First-principles data

Crystal; Space group; Theory; Average Sb-site bond length (11 nearest neighbors) [angstrom]
monoclinic Au3InSb; P2/m; DFT-PBEsol; 3.115